Calculated properties

| Formula | Space group | System | Functional | Remark | Result | experimental value |
|---|---|---|---|---|---|---|
| TiWN | P3m1, No. 156 | - | PBEsol | - | bulk modulus 274 GPa | - |
| TaNbAsP | Imm2, No. 44 | - | PBEsol | - | cell volume per atom 16 Å³/atom | - |
| In5AsSb4 | I-4m2, No. 119 | indium-site titanium (Ti_In) (site 3 of 3), 10% Ti substitution | LDA | doubtful: the moment doesn't fit the electron count, so bands are partly filled on this k-mesh | calculated highest occupied to lowest unoccupied eigenvalue gap 0.000 eV | - |
| TiNbN2 | P4/mmm, No. 123 | - | PBEsol | - | cell volume per atom 10 Å³/atom | - |
| β-Si3N4 | P63/m | neutral Si interstitial, 28-atom cell, N-rich | PBEsol | doubtful: it includes the strain energy of another functional's geometry | E_form 8.9 eV | - |
| ZrSSe | P1, No. 1 | zirconium-site aluminum (Al_Zr) (next to 3 S and 3 Se), site fraction 1/12 | LDA | doubtful: it includes the strain energy of another functional's geometry | substitution energy 2.8 eV | - |
| Ta2AsPO10 | C2, No. 5 | - | r2SCAN | - | effective mass of electrons 0.89 mₑ | - |
| BeSnP2 | - | (110) film, ≈10-Å-thick layer with the outermost P substituted by Sb, indices in the ordered crystal's lattice basis | PBEsol | - | conduction band minimum below the vacuum level 4.2 eV | - |
| NaBaCeAsO6 | F-43m, No. 216 | neutral sodium vacancy (V_Na), 40 atoms/cell | PBEsol | doubtful | net magnetic moment of the simulation cell (spin only) 0.284 Bohr magnetons; maximum atom-resolved spin moment 0.012 Bohr magnetons | - |
| 2H-ScCuO2 (11-20) surface | - | 8.0 Å slab | HSEsol | - | conduction band minimum below the vacuum level 1.4 eV | - |
| Ti2N2O (010) surface | Cmc21, No. 36 | 6.0 Å slab | LDA | doubtful: it includes the strain energy of another functional's geometry | surface energy γ 1.6 J m-2 | - |
| wurtzite CdS | P63mc, No. 186 | (0001) biaxial strain, ε_∥ = +0.75% | PBE | - | lattice constant a 4.235 Å; unit-cell parameter c 6.796 Å | unstrained CdS (hexagonal, P63mc): a = 4.137 Å |
| ZrSiC2 (010) surface | Pmc21, No. 26 | 12.5 Å slab | PBE | - | E_vac − E_F 3.3 eV | - |
| ZnSe | - | (110) film, thickness ≈ 8 Å, O substituted for the outermost Se | HSE06 | - | calculated band gap 1.6 eV | - |
| NaLi5Sb2 | P3m1 | - | PBEsol | - | polycrystalline P-wave velocity 4.317 km s⁻¹; aggregate shear-wave velocity V_S 2.646 km s⁻¹; θ_D^el 315.3 K | - |
| GeC | P63/mmc, No. 194 | sheet, 3-layer slab | HSE06 | - | VBM depth below vacuum 5.3 eV | - |
| Bi4SbAs3 | R3m | - | PBEsol | - | density 8.537 g/cc; mean nearest-neighbour distance 2.852 Å; lattice constant a 8.492 Å; unit-cell parameter c 11.05 Å; Sb–neighbour distance averaged over the 6 closest atoms 3.082 Å; As–neighbour distance averaged over the 6 closest atoms 3.079 Å | - |
| LaRhGe3 (100) surface | I4mm, No. 107 | 8.8 Å slab | r2SCAN | - | DOS near E_F (about ±0.2 eV) 0.457 states/eV per atom | - |
| SnGeO4 | P2/c | neutral Sn vacancy, 24-atom cell | r2SCAN | doubtful | maximum atom-resolved spin moment 0.702 Bohr magnetons | - |
| Pt2Sn3 | P63/mmc | - | PBE | - | DOS near E_F (about ±0.2 eV) 0.324 states/eV per atom | - |
| TiClF (11-20) surface | P63/mmc, No. 194 | 6.1 Å slab | LDA | - | total magnetic moment per atom 0.1 μ_B/atom | - |
| NiAs-type CrTe | P63/mmc | Br substituting for Te, 16.7% Br | r2SCAN | - | DOS near E_F (about ±0.4 eV) 0.389 states/eV per atom; spin polarisation of the electronic states near the Fermi level 99.06 %; net magnetic moment of the simulation cell (spin only) 25 Bohr magnetons; maximum atom-resolved spin moment 3.925 Bohr magnetons | - |
| Th5Bi3 | P63/mcm, No. 193 | bismuth-site tin (Sn_Bi), 16.7% Sn substitution | r2SCAN | - | lattice constant a 9.507 Å; unit-cell parameter c 6.489 Å; doped-site bond distance d_avg, averaged over the 11 nearest neighbours 3.450 Å; relative change in volume per atom -0.589 % | - |
| PtCu4Al2 | R3m, No. 160 | copper-site cadmium (Cd_Cu) (next to 3 Al, 6 Cu and 3 Pt), 25% Cd substitution | PBE | - | DOS near E_F (about ±0.4 eV) 0.360 states/eV per atom | - |
| MoSSe | P-3m1, No. 164 | sheet, thickness 1 layer | PBE0@PBE | - | calculated smallest valence-to-conduction band gap at the same k-point 2.845 eV | - |
| AgCu4Al5 | Cm | neutral Ag-on-Cu antisite (next to 2 Ag, 7 Al and 3 Cu), 30-atom cell, from the pure elements | PET-OMAD-S (machine-learned potential) | - | E_form 0.5 eV | - |
| In3GaSe4 | Cm | sheet, 1 layer | HSE06@PBE | doubtful | VBM depth below vacuum 6.5 eV | - |
| ZnCd3Se4 | I-42m, No. 121 | sheet, 2-layer slab | PBE+D3(BJ) | - | cleaving energy 0.5 J m-2 | - |
| YTaO4 (100) surface | P21, No. 4 | 5.2 Å slab | RPBE | doubtful: it includes the strain energy of another functional's geometry | surface energy γ 0.8 J m-2 | - |
| Fe4Co3NiAl8 | Pm-3m, No. 221 | - | r2SCAN | - | ΔE_f -0.4 eV atom⁻¹ | - |
| Sc4MgZnS8 | F-43m, No. 216 | neutral antisite zinc on the scandium sublattice (Zn_Sc), supercell size: 28 atoms, reference: pure elements | PET-OMat-S+D3(BJ) (machine-learned potential) | - | E_form 4.8 eV | - |
| BN | P-6m2, No. 187 | sheet, 5-layer slab | rev-vdW-DF2 | - | VBM depth below vacuum 6.0 eV | - |